First-principles data

orthorhombic CdMgTe5Zn3(010) (Imm2, No. 44), 8.8 Å thick film / hybrid DFT (HSE06) / E_surf: 0.27 J/m^2
orthorhombic Mo3Nb2Si10(001) (Fmmm, No. 69), 11.4 Å thick film / DFT (r2SCAN) / E_surf: 2.03 J/m^2
In2GaP3 (P21), Pb substituting for In (site 2 of 2), 1 in 8 / hybrid DFT (HSE06) / calculated largest gap near EF: 0.630 eV / calculated gap between the highest occupied and lowest unoccupied levels: 0.000 eV
rh-In2O3, point defect As_O, site fraction 1/24 / HSEsol (remark: doubtful) / calculated largest gap near EF: 1.016 eV [experiment: undoped In2O3 (corundum type, R-3c): band gap 3.0 eV (approximate)]